formula & symmetry & method & remark & ΔE$_{mix}$ vs. Imm2 Al$_5$N$_2$PAs$_2$ and Imm2 Al$_5$N$_2$PSb$_2$ [meV per atom] \\
\hline
Al5N2PSbAs & Cm & SevenNet-l3i5 (machine-learned potential) & doubtful: the cell and its end members may not have kept one structure & 8.807 \\